DFT results

With r2SCAN+rVV10, we obtain for RbCeSiS₄ (space group P2₁) a calculated E_g of 0.95 eV.
With r2SCAN+rVV10, we obtain for Co(C2H8N2)(C2O4) (space group P-1) an average spin moment m_s per Co site including the moments it induces of 3 μ_B.